Simulation summary

α-iron disilicide by DFT-r2SCAN -> interband ε2 (0.5 eV) 24, interband ε2 (0.75 eV) 20, interband ε2 (1 eV) 11, interband ε2 (1.25 eV) 8.8, interband ε2 (1.5 eV) 7.9, interband ε2 (2 eV) 16
Rb4Sn3Cl10 (space group I4/mmm) by r²SCAN+rVV10 shifted to the HSE06 gap -> computed onset above band gap 0.00 eV, onset of direct absorption at 10 per μm 2.26 eV, direct absorption at 589 nm 5.2 per μm, efficiency of an ideal solar cell 0.5 μm thick by direct absorption 31.9 %
ZrBeSi (space group P63/mmc) by DFT-r2SCAN -> plasma frequency 2.62 eV, rms Fermi velocity 5.49 ×10⁵ m/s, resistivity times mean free path 42.4 ×10⁻¹⁶ Ω m², lowest plasma frequency 2.58 eV, highest plasma frequency 2.70 eV, resistivity times mean free path along best axis 39.6 ×10⁻¹⁶ Ω m²
Nb4Ir5In (space group P4/mmm) by DFT-r2SCAN -> computed band gap 0.00 eV
CaPaF6 (space group Fm-3m) by r²SCAN shifted to the HSE06 gap -> onset of direct absorption at 10 per μm 5.61 eV, direct absorption at 589 nm 0.00 per μm, efficiency of an ideal solar cell 0.5 μm thick by direct absorption 0.0 %
Ag3Sn (space group Fm-3m) by DFT-r2SCAN -> computed band gap with spin-orbit coupling 0.00 eV [measured: Ag3Sn (Pmmn): band gap = 0 eV (a metal, no gap)]
CuAuTe4 (space group P2/c) by r²SCAN+rVV10 -> mean Bader charge (Cu) 0.20 e, mean Bader charge (Au) -0.26 e, mean Bader charge (Te) 0.02 e
CsAuS2 (space group P4/mbm) by r²SCAN+rVV10 -> mean Bader charge (Cs) 0.80 e, mean Bader charge (Au) 0.35 e, mean Bader charge (S) -0.58 e